DFT results

ωB97M-V/SMD//B3LYP-D4 predicts that the Al2O3 model cluster AlF2(H2O)-OAl(OH)2(H2O) at the first transition state of its aluminum–oxygen bond cleavage by HCl in aqueous medium (3 further explicit waters, etchant at 1 mol/L, its parts already together, a path on which the metal first binds the new group; at this point: Al-Cl forms) has a Wiberg bond order between the central Al and the leaving O of 0.45.

ωB97M-V/SMD//B3LYP-D4 gives the Al2O3 model cluster AlF2(H2O)-OAl(OH)2(H2O) at the first transition state of its aluminum–oxygen bond cleavage by HF in aqueous medium (3 further explicit waters, etchant at 1 mol/L, a path on which the metal first binds the new group; at this point: Al-F forms) a Wiberg bond order between the central Al and the leaving O of 0.46, an intrinsic atomic orbital (IAO) charge on the Al center of 1.60 e, an intrinsic atomic orbital (IAO) charge of the departing oxygen of -0.89 e and a Wiberg bond order of the Al–F bond being formed of 0.12.